Simulation summary

crystal	case	functional	remark	quadrupole coupling C_Q of ⁷¹Ga [MHz]	field-gradient asymmetry η
amorphous Ga-Zn oxide (Ga:Zn = 5:1)	Ga atom (bonded to 4 O; 3.69 Å from the defect) at interstitial H (charge -1; as a hydroxyl; nearest metals Ga at 2.5 Å, Ga at 2.8 Å, Ga at 2.8 Å, Ga at 2.8 Å and Zn at 3.2 Å)	r²SCAN	such values missed their lab check; a learned potential made the glass; metals trap two of the electrons	26.7	0.16